Calculated properties

reaction Al(N(CH3)2)2(iPr-amd)* → Al(N(CH3)2)(iPr-amd)* + N(CH3)2* on Al-terminated NiAl(100), iPr-amd: N,N'-diisopropylacetamidinate / harmonic transition-state theory on rev-vdW-DF2 (remark: this method missed its lab check on barriers) / log10(kf/s⁻¹) at 200 °C: 8.8 / log10(kf/s⁻¹) at 300 °C: 9.9 / log10(kf/s⁻¹) at 400 °C: 10.6 / log10 of the reverse rate constant in s⁻¹ at 300 °C, per site at unit coverages: 3.6 / log10 of the reactive sticking coefficient at 300 °C: 0.0